DFT results

PBEsol0+SOC predicts that Ca1 O2 Zn1 (P-4m2) has a calculated band gap of 3.32 eV.
DFT-PBEsol gives Ge5 Pb1 (P3m1) a bulk modulus of 55 GPa.
DFT-PBEsol gives Hf1 La2 O5 (C2/c) (remark: without LO-TO splitting) a highest zone-center phonon of 719 cm-1.
WC predicts that β-cristobalite-type germanium oxide (I-42d) (+2% biaxial strain in the (001) plane) has a calculated band gap of 3.72 eV. Experiment gives unstrained GeO2 (rutile, P42/mnm) a band gap of 4.68 eV.